* monoclinic HfO2 (space group P21/c), Nb on Hf's site next to interstitial O, charge -1: DFT-r2SCAN net Bader charge of one oxygen atom located 1.0 Å from the centre of the defect -1.20 e, net Bader charge of one oxygen atom located 1.9 Å from the centre of the defect -1.20 e, net Bader charge of one oxygen atom located 2.0 Å from the centre of the defect -1.23 e, net Bader charge of one oxygen atom located 2.1 Å from the centre of the defect -1.32 e, Bader charge of one O atom 2.5 Å from the defect center (lower value of the 2 types at that distance) -1.33 e, q_Bader(O) for one atom 2.5 Å from the defect center (higher of 2 distinct values at this distance) -1.23 e
* bare hexagonal La2O3(0001), O atom (bonded to C, and to La of the surface; accepting an H bond from O) of intact adsorbed acetylacetone (enol), coverage 0.83 per nm²: r²SCAN on r²SCAN+rVV10 geometries (remark: at best metastable, as a reacted form is lower) O Bader charge (ground state) -1.27 e